First-principles data

DFT-r2SCAN predicts that the In-H pair (In_Hf–H_i) in monoclinic hafnium oxide (defect charge of 0) (remark: such values missed their lab check, which had only other elements) has a Hf 4f initial-state CLS (binding-energy scale, perfect-crystal reference) of one atom at a distance of 2.9 Å from the defect centre of 0.10 eV, a Hf 4f initial-state CLS (binding-energy scale, perfect-crystal reference) of one atom at a distance of 3.1 Å from the defect centre of 0.19 eV and a Hf 4f initial-state CLS (binding-energy scale, perfect-crystal reference) of one atom at a distance of 4.1 Å from the defect centre of 0.03 eV.
DFT-r2SCAN gives F on O's site next to F on O's site in HfZrO4 in Pc (polar orthorhombic phase, Hf and Zr in alternate (001) planes, charge -2, on the O site with 2 Zr at 2.04 to 2.16 Å and 1 Hf at 2.13 Å and the O site with 2 Zr at 2.03 to 2.16 Å and 1 Hf at 2.13 Å) (remark: such values missed their lab check, which had only other elements) a Hf 4f initial-state CLS (binding-energy scale, perfect-crystal reference) of one atom at a distance of 4.4 Å from the defect centre of -0.89 eV and a Zr 3d initial-state CLS (binding-energy scale, perfect-crystal reference) of one atom at a distance of 4.9 Å from the defect centre of -0.38 eV.